Calculated properties

| Crystal | Space group | Theory | Result |
|---|---|---|---|
| ScRhH | Pmma, orthorhombic | r2SCAN meta-GGA | electrical resistivity due to phonon scattering at 300 K along the least resistive direction 9.07 uOhm cm |
| calcium subnitride | P-3m1, trigonal | DFT (PBEsol) | electrical resistivity due to phonon scattering at 300 K along the least resistive direction 6.73 uOhm cm; electrical resistivity anisotropy ratio (max/min) 15.78; electrical resistivity of a square nanowire 8 nm wide at 300 K 26.7 uOhm cm |
| LaYIrI | P-3m1, trigonal | DFT (PBEsol) | electrical resistivity due to phonon scattering at 300 K along the least resistive direction 37.77 uOhm cm; electrical resistivity anisotropy ratio (max/min) 5.18; phonon-limited electrical resistivity at 77 K from the Ziman formula 10.94 uOhm cm; phonon-limited TCR at 300 K 0.34 % per K; τ_Drude(300 K) 25.4 fs; DFT-PBEsol intraband plasma frequency 1.93 eV |